Computed values

formula & symmetry & system & functional & result & measured \\
\hline
tellurium dioxide & I4$_{1}$/a & - & r2SCAN+rVV10 & D$_{calc}$ 4.42 g/cc; signed distance to the hull of all other phases (positive above) 135 meV per atom; atomization energy per atom 3.72 eV per atom & TeO2 (P41212): cohesive energy 241.8 kcal/mol, or 3.495 eV per atom; TeO2 (paratellurite, P41212): density 5.9 g/cm³ (single crystal, 293 K) \\
Co$_{4}$Pt$_{5}$ & I4/mmm & - & r2SCAN & D$_{calc}$ 16.42 g/cc; signed distance to the hull of all other phases (positive above) 38 meV per atom; atomization energy per atom 5.36 eV per atom; electronic DOS g(E$_{F}$) 0.60 per eV per atom & - \\
Pb$_{2}$AcBr$_{2}$F$_{5}$ & P6$_{3}$/mmc & - & r2SCAN+rVV10 & D$_{calc}$ 6.88 g/cc; signed distance to the hull of all other phases (positive above) 87 meV per atom; atomization energy per atom 4.64 eV per atom & - \\
Zr$_{5}$Ni$_{2}$ & P6$_{3}$/mmc & - & r2SCAN & D$_{calc}$ 7.01 g/cc; signed distance to the hull of all other phases (positive above) 103 meV per atom; atomization energy per atom 5.55 eV per atom; electronic DOS g(E$_{F}$) 1.18 per eV per atom & - \\
Na2Li2Mg2Sn6B9N9Se16 & P-6m2 & - & r2SCAN+rVV10 & D$_{calc}$ 4.42 g/cc; signed distance to the hull of all other phases (positive above) 26 meV per atom; atomization energy per atom 4.78 eV per atom & - \\
titania & I4/mmm & - & r2SCAN+U & D$_{calc}$ 2.52 g/cc; signed distance to the hull of all other phases (positive above) 80 meV per atom & TiO2 (phase not stated): density 4.1 g/cm³ \\
Nb$_{8}$Sn$_{3}$C$_{6}$ & P$\bar{6}$m2 & - & r2SCAN+rVV10 & D$_{calc}$ 8.09 g/cc; signed distance to the hull of all other phases (positive above) 37 meV per atom; atomization energy per atom 7.07 eV per atom; electronic DOS g(E$_{F}$) 0.37 per eV per atom & - \\
Ti$_{2}$ReBe & P4/mmm & - & r2SCAN & D$_{calc}$ 8.57 g/cc; signed distance to the hull of all other phases (positive above) 26 meV per atom; atomization energy per atom 5.51 eV per atom; electronic DOS g(E$_{F}$) 0.62 per eV per atom & - \\
Li$_{5}$Mo$_{3}$O$_{12}$ & P$\bar{1}$ & - & r2SCAN+U & D$_{calc}$ 3.00 g/cc; signed distance to the hull of all other phases (positive above) 94 meV per atom & - \\
CaNi$_{5}$ & P6/mmm & - & r2SCAN & D$_{calc}$ 6.90 g/cc; signed distance to the hull of all other phases (positive above) 1 meV per atom; atomization energy per atom 4.30 eV per atom; electronic DOS g(E$_{F}$) 0.87 per eV per atom & density 6.61 g/cm³ (CaCu5 type, calculated from lattice parameters) \\
beta-sulphur trioxide & - & - & r2SCAN & D$_{calc}$ 2.39 g/cc; signed distance to the hull of all other phases (positive above) -186 meV per atom; atomization energy per atom 3.99 eV per atom & density 2.42 g/cm³ (asbestos-like form); SO3 (phase not stated): cohesive energy 1480.8 kJ/mol (298 K) \\
aluminum nitride & Pm$\bar{3}$n & - & r2SCAN & D$_{calc}$ 2.70 g/cc; signed distance to the hull of all other phases (positive above) 134 meV per atom; atomization energy per atom 5.69 eV per atom & AlN (P63mc): cohesive energy 267.8 kcal/mol; AlN (wurtzite, P63mc): density 3230 kg/m³ (300 K) \\
Na$_{4}$Pt$_{4}$Al$_{5}$ & I4/mmm & - & r2SCAN & D$_{calc}$ 5.64 g/cc; signed distance to the hull of all other phases (positive above) 473 meV per atom; atomization energy per atom 3.76 eV per atom; electronic DOS g(E$_{F}$) 0.31 per eV per atom & - \\
NaBaLaWO$_{6}$ & Pnnn & - & r2SCAN & D$_{calc}$ 6.37 g/cc; signed distance to the hull of all other phases (positive above) 82 meV per atom; atomization energy per atom 6.06 eV per atom & - \\
SnTe$_{4}$ & I4$_{1}$/a & - & r2SCAN+rVV10 & D$_{calc}$ 6.02 g/cc; signed distance to the hull of all other phases (positive above) 92 meV per atom; atomization energy per atom 2.72 eV per atom; electronic DOS g(E$_{F}$) 0.17 per eV per atom & - \\
Zr6TlAl6C9Sb2 & R-3m & no spin & r2SCAN+rVV10 & D$_{calc}$ 5.98 g/cc; atomization energy per atom 6.28 eV per atom; electronic DOS g(E$_{F}$) 0.183 per eV per atom & - \\
Ni$_{2}$IrPt & R$\bar{3}$m & - & r2SCAN & D$_{calc}$ 16.07 g/cc; atomization energy per atom 5.53 eV per atom; electronic DOS g(E$_{F}$) 0.896 per eV per atom & - \\
Cs27Ga11Te10 & P3 & - & r2SCAN & D$_{calc}$ 3.88 g/cc; signed distance to the hull of all other phases (positive above) 56 meV per atom; atomization energy per atom 2.31 eV per atom & - \\
LiGdGe30Te24Se8 & Cm & - & r2SCAN+rVV10 & D$_{calc}$ 5.96 g/cc; signed distance to the hull of all other phases (positive above) 53 meV per atom; atomization energy per atom 3.44 eV per atom & - \\
RhIrPt & Cmcm & - & r2SCAN & D$_{calc}$ 18.84 g/cc; signed distance to the hull of all other phases (positive above) 42 meV per atom; atomization energy per atom 6.07 eV per atom; electronic DOS g(E$_{F}$) 1.36 per eV per atom & - \\
AgGa$_{2}$Te$_{4}$ & R$\bar{3}$m & - & r2SCAN+rVV10 & D$_{calc}$ 5.94 g/cc; signed distance to the hull of all other phases (positive above) 69 meV per atom; atomization energy per atom 2.97 eV per atom; electronic DOS g(E$_{F}$) 0.26 per eV per atom & - \\
tantalum borate & I4$_{1}$/a & - & r2SCAN & D$_{calc}$ 8.71 g/cc; signed distance to the hull of all other phases (positive above) 208 meV per atom; atomization energy per atom 6.97 eV per atom & TaBO4 (behierite, I41/amd): density 7.86 g/cm³ \\
CsZr$_{3}$CoP$_{2}$S$_{2}$ & P2$_{1}$/m & - & r2SCAN & D$_{calc}$ 5.37 g/cc; signed distance to the hull of all other phases (positive above) 103 meV per atom; atomization energy per atom 5.33 eV per atom; electronic DOS g(E$_{F}$) 0.47 per eV per atom & - \\
Li$_{2}$InTe$_{2}$ & P$\bar{3}$m1 & - & r2SCAN & D$_{calc}$ 4.85 g/cc; signed distance to the hull of all other phases (positive above) 141 meV per atom; atomization energy per atom 2.79 eV per atom; electronic DOS g(E$_{F}$) 0.36 per eV per atom & - \\